{"compound": "TiSi", "system": "(010) film, about 9 Å thick, with Al for the outermost Si", "method": "DFT (PBE)", "average DOS within approximately ±0.2 eV of the Fermi level [states/eV per atom]": 0.821}
{"compound": "Sr-122", "space_group": "I4/mmm", "method": "DFT (PBE)", "remark": "doubtful", "average DOS within approximately ±0.2 eV of the Fermi level [states/eV per atom]": 0.612}
{"compound": "2H-elemental silver(0001) slab", "system": "14.5 Å film", "method": "DFT (PBE)", "average DOS within approximately ±0.2 eV of the Fermi level [states/eV per atom]": 0.306}
{"compound": "nickel monosilicide(010) slab", "space_group": "Pmmn", "system": "11.4 Å film", "method": "DFT (PBEsol)", "average DOS within approximately ±0.2 eV of the Fermi level [states/eV per atom]": 0.344}
{"compound": "NbCo₂Al(110) slab", "space_group": "P4/mmm", "system": "5.9 Å film", "method": "DFT (PBEsol)", "average DOS within approximately ±0.2 eV of the Fermi level [states/eV per atom]": 0.800}
{"compound": "1T-tantalum(IV) sulfide", "system": "2D sheet, 4 layers", "method": "PBE+D3(BJ)", "average DOS within approximately ±0.2 eV of the Fermi level [states/eV per atom]": 0.475}
{"compound": "FeRu₃", "space_group": "P6₃/mmc", "method": "RPBE", "average DOS within approximately ±0.2 eV of the Fermi level [states/eV per atom]": 0.876}
{"compound": "α-Ta2C", "space_group": "P-3m1", "system": "(10-10) surface, 13.5 Å film", "method": "DFT (PBE)", "average DOS within approximately ±0.2 eV of the Fermi level [states/eV per atom]": 0.657}